At the Boltzmann equation in r2SCAN+rVV10 level, Ag2MgSiTe4 in I-4 shows a ratio of coherence conductivity κ$_c$ to total lattice thermal conductivity κ$_L$ at 300 K (BTE with the r2SCAN functional) of 10.25 %, a highest-to-lowest directional ratio of lattice thermal conductivity κ$_l$ at 300 K obtained by solving the BTE with r2SCAN force constants of 1.11, a lowest principal lattice thermal conductivity at 300 K from the phonon Boltzmann equation with r2SCAN force constants of 0.83 W/m-K, a mean ratio of phonon line width to phonon frequency at 300 K (DFT-BTE, r2SCAN) of 4.05 % and a κ$_l$,avg (300 K, phonon BTE, r2SCAN) of 0.89 W/m-K.

According to Boltzmann equation in r2SCAN+rVV10, Nd$_3$InS$_6$ in #58 has a ratio of coherence conductivity κ$_c$ to total lattice thermal conductivity κ$_L$ at 300 K (BTE with the r2SCAN functional) of 16.98 %, a highest-to-lowest directional ratio of lattice thermal conductivity κ$_l$ at 300 K obtained by solving the BTE with r2SCAN force constants of 2.44, a lowest principal lattice thermal conductivity at 300 K from the phonon Boltzmann equation with r2SCAN force constants of 1.22 W/m-K, a mean ratio of phonon line width to phonon frequency at 300 K (DFT-BTE, r2SCAN) of 2.48 % and a mean phonon thermal conductivity κ$_{ph}$ at 300 K calculated using r2SCAN with van der Waals corrections of 1.84 W/m-K.

At the Boltzmann equation in r2SCAN level, ilmenite-type MgTiO$_3$ shows a ratio of coherence conductivity κ$_c$ to total lattice thermal conductivity κ$_L$ at 300 K (BTE with the r2SCAN functional) of 4.69 %, a maximum-to-minimum directional phonon thermal conductivity ratio at 300 K from the r²SCAN functional of 1.08, a lowest directional κ$_L$ at 300 K (r2SCAN) of 11.35 W/m-K, a mean relative phonon linewidth at 300 K (r2SCAN) of 1.8 % and a κ$_l$,avg (300 K, phonon BTE, r2SCAN) of 11.98 W/m-K. In the lab, MgTiO3 (R-3) shows a thermal conductivity of 7.53 W/(m K) (commercial dielectric ceramic grade).

According to Boltzmann equation in r2SCAN, Ba$_2$ZnGe$_2$O$_7$ in #113 has a ratio of coherence conductivity κ$_c$ to total lattice thermal conductivity κ$_L$ at 300 K (BTE with the r2SCAN functional) of 13.85 %, a highest-to-lowest directional ratio of lattice thermal conductivity κ$_l$ at 300 K obtained by solving the BTE with r2SCAN force constants of 1.25, a lowest principal lattice thermal conductivity at 300 K from the phonon Boltzmann equation with r2SCAN force constants of 1.98 W/m-K, a mean ratio of phonon line width to phonon frequency at 300 K (DFT-BTE, r2SCAN) of 3.11 % and a κ$_l$,avg (300 K, phonon BTE, r2SCAN) of 2.30 W/m-K.